First-principles data

| Formula | System | Method | Remark | Result |
|---|---|---|---|---|
| amorphous indium gallium oxide with an atomic In:Ga ratio of 1:5 | Ga atom (bonded to 5 O; to 4 O without the defect; 2.56 Å from the defect) at an O vacancy holding one H (charge -1; as H on metal; the missing O was bonded to 3 Ga; nearest metals Ga at 1.9 Å, Ga at 2.0 Å, Ga at 2.6 Å, Ga at 3.2 Å and Ga at 3.4 Å) | r²SCAN | such values missed their lab check; a learned potential made the glass; metals trap two of the electrons, and in HSE06 such forms are almost never as stable as charge +1 | quadrupole interaction constant C_Q of the ⁷¹Ga nucleus 11.2 MHz; η (EFG) 0.31 |
| amorphous indium gallium oxide with an atomic In:Ga ratio of 1:2 | Ga atom (bonded to 5 O at 1.83 to 2.00 Å), melt-quench model no. 1, without defects | LAK on r²SCAN geometries | such values missed their lab check; a learned potential made the glass | quadrupole interaction constant C_Q of the ⁷¹Ga nucleus -17.8 MHz |
| glassy InGaZnO₄ | Ga atom (bonded to 5 O; to 6 O without the defect; 2.54 Å from the defect) at an O vacancy (charge +2; the missing O was bonded to 1 In, 2 Ga and 1 Zn; nearest metals Ga at 2.3 Å, In at 2.4 Å, Ga at 2.5 Å, Ga at 2.8 Å and Zn at 2.9 Å) | r²SCAN | such values missed their lab check; a learned potential made the glass | quadrupole interaction constant C_Q of the ⁷¹Ga nucleus 13.0 MHz; η (EFG) 0.84 |
| amorphous In-Ga-Zn oxide (In:Ga:Zn = 1:3:2) | Ga atom (bonded to 4 O; 3.63 Å from the defect) at an O vacancy (charge 0; the missing O was bonded to 1 In, 1 Ga and 2 Zn; nearest metals Ga at 1.4 Å, Zn at 1.4 Å, In at 2.5 Å, Zn at 2.7 Å and Zn at 3.4 Å) | r²SCAN | such values missed their lab check; a learned potential made the glass; the sign means little, as η is near 1 | quadrupole interaction constant C_Q of the ⁷¹Ga nucleus 12.9 MHz; η (EFG) 0.98 |
| glassy Ga₂O₃ | Ga atom (bonded to 5 O; 3.33 Å from the defect) at an O vacancy holding two H (charge +2; as one H on metal and a hydroxyl; the missing O was bonded to 3 Ga; nearest metals Ga at 1.8 Å, Ga at 1.8 Å, Ga at 2.6 Å, Ga at 3.1 Å and Ga at 3.5 Å) | LAK on r²SCAN geometries | such values missed their lab check; a learned potential made the glass | quadrupole interaction constant C_Q of the ⁷¹Ga nucleus -20.4 MHz |
| amorphous indium gallium zinc oxide with an atomic ratio of In:Ga:Zn = 1:2:1 | Ga atom (bonded to 4 O; to 5 O without the defect; 2.16 Å from the defect) at an O vacancy (charge +2; the missing O was bonded to 1 In and 2 Ga; nearest metals In at 1.8 Å, Ga at 1.9 Å, Ga at 2.2 Å, Ga at 3.5 Å and Zn at 3.7 Å) | r²SCAN | such values missed their lab check; a learned potential made the glass; includes a lasting rearrangement of the glass | quadrupole interaction constant C_Q of the ⁷¹Ga nucleus -11.0 MHz; η (EFG) 0.64 |
| amorphous In-Ga-Zn oxide (In:Ga:Zn = 3:2:1) | Ga atom (with a share of the trapped electrons; neighbours O at 1.85, 1.89 and 1.92 Å; nearest metal In at 2.69 Å; 1.4 Å from the defect) at an O vacancy (charge 0; the missing O was bonded to 3 In and 1 Ga; nearest metals Ga at 1.4 Å, In at 1.8 Å, In at 2.3 Å, In at 2.9 Å and Ga at 3.7 Å) | LAK on r²SCAN geometries | such values missed their lab check; a learned potential made the glass; the structure isn't a minimum in HSE06 | quadrupole interaction constant C_Q of the ⁷¹Ga nucleus -15.7 MHz; η (EFG) 0.46 |
| amorphous indium gallium zinc oxide with an atomic ratio of In:Ga:Zn = 2:1:2 | Ga atom (bonded to 4 O; 3.50 Å from the defect) at an O vacancy holding one H (charge -1; as H on metal; the missing O was bonded to 2 In, 1 Ga and 1 Zn; nearest metals Zn at 1.9 Å, In at 2.0 Å, In at 2.5 Å, Ga at 2.6 Å and Zn at 3.2 Å) | LAK on r²SCAN geometries | such values missed their lab check; a learned potential made the glass; metals trap two of the electrons, and in HSE06 such forms are almost never as stable as charge +1 | quadrupole interaction constant C_Q of the ⁷¹Ga nucleus 9.4 MHz |